Simulation summary

O interstitial in 2:3:1 (In:Ga:Zn) amorphous In-Ga-Zn oxide, charge 0, as a peroxide ion, with O bonded to Ga at 1.90 Å, In at 2.16 Å, and O bonded to Ga at 1.94 Å, Zn at 2.18 Å | r2SCAN (remark: a learned potential made the glass) | O-O bond length 1.461 Å | highest harmonic wavenumber of the defect's atoms, with the host held 882 cm-1 | mean Bader charge of that O -0.71 e